Computed values

formula & space group & functional & alloy formation enthalpy from the I$\bar{4}$m2 parent compounds EuMgAl$_{3}$ and EuZnAl$_{3}$ [meV per atom] & ν (Hill average) & speed of sound (longitudinal, polycrystalline) [km s⁻¹] & polycrystalline transverse sound velocity [km s⁻¹] & θ$_{D}$ from the mean sound velocity [K] \\
\hline
orthorhombic Al$_{6}$ZnMgEu$_{2}$ & C222 & HSE06 & 2.417 & 0.187 & 5.158 & 3.201 & 375.2 \\